Calculated properties

r2SCAN+U predicts that HgMnO₃ (space group P1̄, no. 2) has a largest atomic moment of 2.61 μB, a magnetisation of 0.00 T and a lead of parallel spins over the best other order of -9 meV per magnetic atom.